1. α-thorium (110) surface, t_film = 7.0 Å: r2SCAN average nearest-neighbour interatomic distance 3.461 angstrom, separation of the film's two opposite outermost atomic planes 5.035 angstrom, shortest interatomic distance d_min 3.461 angstrom
2. AuNiSn (I4/mmm), (001) surface, 6.3 Å film: r2SCAN average nearest-neighbour interatomic distance 2.653 angstrom, separation of the film's two opposite outermost atomic planes 3.630 angstrom, shortest interatomic distance d_min 2.617 angstrom
3. 2H-vanadium(IV) sulfide, free-standing 2D crystal, 3 layers thick: PBE+D3(BJ) average nearest-neighbour interatomic distance 2.348 angstrom, z_max − z_min of the atomic positions 14.71 angstrom, average layer spacing d_avg 5.855 angstrom
4. CuNiCo (11-20) surface (P3m1, No. 156), t_film = 3.8 Å: PBE average nearest-neighbour interatomic distance 2.371 angstrom, separation of the film's two opposite outermost atomic planes 2.503 angstrom, shortest interatomic distance d_min 2.196 angstrom
5. ordered Ba0.5Sr0.5O2 (100) surface (Pmn21, No. 31), t_film = 5.1 Å: PBEsol average nearest-neighbour interatomic distance 1.841 angstrom, separation of the film's two opposite outermost atomic planes 2.579 angstrom, shortest interatomic distance d_min 1.492 angstrom
6. gallium monosulfide (R3m, No. 160), free-standing 2D crystal, 2 layers thick: PBE+D3(BJ) average nearest-neighbour interatomic distance 2.342 angstrom, z_max − z_min of the atomic positions 12.34 angstrom, average layer spacing d_avg 7.699 angstrom
7. ZrO2 (Pca21), (100) surface, 10.6 Å film: PBE average nearest-neighbour interatomic distance 2.023 angstrom, separation of the film's two opposite outermost atomic planes 10.26 angstrom, shortest interatomic distance d_min 1.984 angstrom
8. NiAs-type nickel monotelluride (10-10) surface (P63/mmc, No. 194), t_film = 6.9 Å: PBEsol average nearest-neighbour interatomic distance 2.548 angstrom, separation of the film's two opposite outermost atomic planes 5.543 angstrom, shortest interatomic distance d_min 2.497 angstrom